Simulation summary

## In3ScO6 (R3, #146), (0001) in-plane biaxial strain of -0.75%
PBE results
energy relative to the unstrained cell: 1.407 meV/atom
mean in-plane stress, positive in tension: -2.272 GPa

## PbSiAs2 (R3m, #160), at 1.5 GPa
r²SCAN+rVV10 results
theoretical band gap: 0.00 eV

## MgB2Br8 (P-3m1, #164)
PBE+D3(BJ) results
remark: doubtful
hole mass (harmonic mean over directions): 2.423 m_e

## Pb2HfZrO6 (P4/mmm, #123)
PBEsol results
volume: 14.1 Å³/atom